[HSE06] wurtzite AlN (P63mc), Be on Al's site next to Li on Al's site, charge -1, spin 1, about C1 symmetry, nucleus: N with 3 Al at 1.89 to 1.90 Å and 1 Li at 2.30 Å, 3.44 Å from the atom with the most spin: net p spin on the atom (in its PAW sphere) = 0.480 electrons
[HSE06] HfZrO4 (hafnium zirconate) (Pc, monoclinic), Ga–La complex (Ga_Hf–La_Hf), polar orthorhombic phase, Hf and Zr in alternate (001) planes, charge -1, spin 1/2, about C1 symmetry, nucleus: O with 1 O at 2.09 Å, 1 Hf at 2.13 Å and 2 Zr at 2.15 to 2.24 Å, with the most spin (remark: this charge is never the stable one): net p spin on the atom (in its PAW sphere) = 0.441 electrons
[HSE06] alpha-aluminium oxide (R-3c, rhombohedral), Ca–Cu complex (Ca_Al–Cu_i), charge +2, spin 1, about C1 symmetry, nucleus: O with 4 Al at 1.90 to 2.14 Å and 1 Cu at 1.92 Å, 1.92 Å from the atom with the most spin: net p spin on the atom (in its PAW sphere) = 0.132 electrons
[HSE06] β-gallia (C2/m, monoclinic), C–Ca complex (C_O–Ca_Ga), charge 0, spin 1/2, on the O site with 3 Ga at a mean 1.91 Å and the Ga site with 6 O at a mean 2.00 Å, about C1 symmetry, nucleus: O with 1 C at 1.42 Å and 2 Ga at 1.91 to 2.18 Å, 1.42 Å from the atom with the most spin: net p spin on the atom (in its PAW sphere) = 0.099 electrons
[HSE06] anatase titania, Zn-for-Ti substitution, charge -1, spin 1/2, about C2v symmetry, nucleus: O with 3 Ti at 1.92 to 1.99 Å, 2.7 Å from the atom with the most spin, mean of 4 alike (remark: this charge is never the stable one): net p spin on the atom (in its PAW sphere) = 0.032 electrons
[HSE06] baddeleyite-type hafnium dioxide, Lu-for-Hf substitution, charge 0, spin 1/2, about C1 symmetry, nucleus: O with 3 Hf at 2.04 to 2.16 Å, 2.71 Å from the atom with the most spin (remark: a lower, rearranged state exists): net p spin on the atom (in its PAW sphere) = 0.064 electrons
[HSE06] h-boron nitride, B–H complex (B_N–H_i), at the measured lattice, charge 0, spin 1/2, about Cs symmetry, nucleus: N with 3 B at 1.43 to 1.46 Å, 2.55 Å from the atom with the most spin, mean of 2 alike: net p spin on the atom (in its PAW sphere) = 0.015 electrons
[HSE06] alpha-quartz silicon dioxide (P3_221, trigonal), B–K complex (B_Si–K_i), charge +1, spin 1/2, about C1 symmetry, nucleus: O with 1 Si at 1.65 Å and 1 K at 2.44 Å, with the most spin: net p spin on the atom (in its PAW sphere) = 0.709 electrons
[HSE06] rutile germanium oxide (P4_2/mnm, tetragonal), Cd-for-Ge substitution, charge 0, spin 1, about D2h symmetry, nucleus: O with 2 Ge at 1.84 Å and 1 Cd at 2.04 Å, 2.04 Å from the atom with the most spin, mean of 2 alike: net p spin on the atom (in its PAW sphere) = 0.183 electrons
[HSE06] monoclinic zirconium oxide (P2_1/c, monoclinic), Ag-for-Zr substitution, charge -2, spin 1/2, about C1 symmetry, nucleus: O with 2 Zr at 1.97 to 2.09 Å and 1 Ag at 2.08 Å, 2.08 Å from the atom with the most spin: net p spin on the atom (in its PAW sphere) = 0.091 electrons
[HSE06] cassiterite (stannic oxide), Al–Al complex (Al_Sn–Al_Sn), charge 0, spin 1, about C1 symmetry, nucleus: O with 2 Al at 2.12 to 2.17 Å and 1 Sn at 2.21 Å, with the most spin: net p spin on the atom (in its PAW sphere) = 0.727 electrons
[HSE06] cubic Y2O3 (Ia-3), Ca on Y's site next to N on O's site, charge +2, spin 1, on the Y site with 6 O at a mean 2.28 Å, about C1 symmetry, nucleus: O with 1 N at 1.26 Å, 1 Ca at 2.39 Å and 2 Y at 2.62 to 2.63 Å, 1.26 Å from the atom with the most spin: net p spin on the atom (in its PAW sphere) = 0.423 electrons
[HSE06] HfSiO4 (I41/amd), Y on Hf's site next to interstitial H, charge +1, spin 1/2, about C1 symmetry, nucleus: O with 1 Si at 1.60 Å, 1 Hf at 2.17 Å and 1 Y at 2.33 Å, 2.55 Å from the atom with the most spin: net p spin on the atom (in its PAW sphere) = 0.040 electrons
[HSE06] hexagonal gallium(III) nitride, In–Mn complex (In_Ga–Mn_Ga), charge -1, spin 5/2, about Cs symmetry, nucleus: N with 2 Ga at 1.88 to 1.89 Å, 1 Mn at 2.06 Å and 1 In at 2.08 Å, 2.06 Å from the atom with the most spin: net p spin on the atom (in its PAW sphere) = 0.021 electrons
[HSE06] rock salt magnesia, B–Ga complex (B_Mg–Ga_Mg), charge +1, spin 1/2, about Cs symmetry, nucleus: O with 1 B at 1.53 Å and 5 Mg at 2.09 to 2.39 Å, 1.53 Å from the atom with the most spin (remark: this charge is never the stable one): net p spin on the atom (in its PAW sphere) = 0.021 electrons
[HSE06] A-type lanthanum(III) oxide, Fe-for-La substitution, charge +2, spin 7/2, about Cs symmetry, nucleus: O with 1 Fe at 1.91 Å and 3 La at 2.36 to 2.43 Å, 1.91 Å from the atom with the most spin: net p spin on the atom (in its PAW sphere) = 0.156 electrons
[HSE06] wurtzite zinc(II) oxide (P6_3mc, hexagonal), Tc-for-Zn substitution, charge +3, spin 1, about C3v symmetry, nucleus: O with 1 Tc at 1.98 Å and 3 Zn at 2.09 Å, 1.98 Å from the atom with the most spin: net p spin on the atom (in its PAW sphere) = 0.073 electrons
[HSE06] sinoite (disilicon dinitride oxide), Al–B complex (Al_Si–B_Si), charge -1, spin 1/2, about C1 symmetry, nucleus: N with 1 B at 1.62 Å, 1 Si at 1.77 Å and 1 Al at 1.90 Å, with the most spin: net p spin on the atom (in its PAW sphere) = 0.533 electrons
[HSE06] ZrSiO4 (I41/amd), P on Si's site next to a vacancy of Si, charge 0, spin 1/2, about Cs symmetry, nucleus: O with 1 O at 1.30 Å and 2 Zr at 2.15 to 2.85 Å, with the most spin, mean of 2 alike: net p spin on the atom (in its PAW sphere) = 0.412 electrons